First-principles data

Task: estimate the HSE06 hybrid DFT result for a (0 1 0)-oriented surface of monoclinic CdSnZnO₃ in P2₁/m, #11 (4.4 Å thick film).
Answer: ionization potential 6.0 eV

Q: What does r2SCAN+D3(BJ) give for a zirconium atom occupying a titanium lattice site in a sheet of TiCl₂ (1 of 12 replaced)?
A: The ionization potential is 4.4 eV.

Task: estimate the DFT (PBEsol) result for a (1 0 0)-oriented surface of monoclinic B₅P₂AsSb₂ in C2, #5 (7.7 Å thick film).
Answer: ionization potential 4.8 eV

Q: What does HSEsol give for a (1 1 0)-oriented surface of monoclinic ScCuSSe in C2/m, #12 (10.7 Å thick film)?
A: The ionization potential is 6.0 eV.

Task: estimate the HISS+SOC result for a (0 1 0)-oriented surface of monoclinic BeCdHgTe₃ in Cm, #8 (10.9 Å thick film).
Answer: ionization potential 5.6 eV

Task: estimate the HSE06 hybrid DFT result for a (11-20)-oriented surface of rhombohedral ZnAl₄As₄Se in R3m, #160 (4.0 Å thick film).
Answer: ionization potential 6.1 eV

Task: estimate the DFT (PBEsol) result for a (0 0 1)-oriented surface of orthorhombic BaHfSe₃ in Cmcm, #63 (5.2 Å thick film).
Answer: ionization potential 4.8 eV

Task: estimate the PBEsol+D3(BJ) result for an ultrathin sheet of ordered As₂S₁.₅Te₁.₅ (remark: doubtful).
Answer: ionization potential 5.9 eV

Q: What does PBEsol+D3(BJ) give for a (11-20)-oriented surface of rhombohedral ordered Cd₀.₅Hg₀.₅S₀.₂₅Te₀.₇₅ in R3m, #160 (11.2 Å thick film)?
A: The ionization potential is 5.1 eV.

Task: estimate the WC result for a (0 1 0)-oriented surface of monoclinic ordered Cd₀.₂Zn₀.₈S₀.₄Te₀.₆ in Cm, #8 (4.2 Å thick film).
Answer: ionization potential 5.7 eV

Q: What does r2SCAN meta-GGA give for the (010) surface of ScAlO3 in P21/m (9.7 Å film)?
A: The ionization potential is 5.6 eV.

Task: estimate the vdW-DF3-opt2 result for a (11-20)-oriented surface of rhombohedral ordered GeSe₀.₅Te₀.₅ in R3m, #160 (8.2 Å thick film).
Answer: ionization potential 5.1 eV